Computed values

formula & symmetry & case & theory & surface energy per unit area [J/m²] \\
\hline
YGaSe$_2$ & R$\bar{3}$m & (11$\bar{2}$0)-oriented surface, film 4.0 angstroms in thickness & DFT (r2SCAN) & 0.49 \\